First-principles data

intergranular diffusion of C in fcc Cu along the (321)[-111] symmetric tilt CSL boundary (Σ7)
functional: DFT (r2SCAN)
remark: this method missed its lab check
C interstitial migration barrier along [-111]: 0.80 eV
C interstitial migration barrier along [1-45]: 0.80 eV